Computed values

Crystal; Case; Method; Remark; ⁶⁷Zn NMR quadrupolar coupling parameter C_Q [MHz]
amorphous InGaZnO4 quenched at 3 K/ps; "Zn atom (bonded to 4 O; 3.95 Å from the defect) at an O vacancy (charge 0; the missing O was bonded to 2 In and 1 Ga; nearest metals Ga at 1.5 Å, In at 1.8 Å, In at 2.4 Å, Zn at 3.2 Å and Zn at 3.2 Å)"; HSE06 on r2SCAN geometries; "such values missed their lab check; a learned potential made the glass"; 10.8